Simulation summary

bilayer with W0.75Mo0.25Te2 on top of GaSe by HSE06 with r²SCAN's spin-orbit shift → calculated lower sheet's gap 2.98 eV, calculated upper sheet's gap 1.22 eV
BeSe (110) (F-43m) grown on CuInSe2 (101) (I-42d) by r²SCAN+rVV10 with HSE06 band edges → valence offset (film less substrate) -0.730 eV, conduction offset (film less substrate) 1.86 eV
HgF2 (110) (Fm-3m) grown on BaTiO3 (100) (P4mm), lattice match 3 by r²SCAN+rVV10 with HSE06 band edges → valence offset (film less substrate) -0.890 eV, conduction offset (film less substrate) -1.69 eV
Pnma PtSi(100) on P63mc AlN(10-10) by r²SCAN+rVV10 → shortest distance across 1.76 Å, interface dipole 0.809 eV
Im-3m Na(100) on Fm-3m RbI(100) by r²SCAN+rVV10 (remark: this method failed a lab check: work of separation) → work of separation 0.141 J/m²
ZrO2 (001) (baddeleyite structure) covered by Ag (001) by r²SCAN+rVV10 with HSE06 band edges → electron barrier 1.11 eV
ScSi (010) (Cmcm)/HfO2 (11-1) (P21/c) by r²SCAN+rVV10 (remark: this method failed a lab check: work of separation) → work of separation 1.51 J/m²
RbF (100) (Fm-3m) grown on CaS (100) (Fm-3m), lattice match 2 by r²SCAN+rVV10 with HSE06 band edges → valence offset (film less substrate) -4.00 eV, conduction offset (film less substrate) 0.344 eV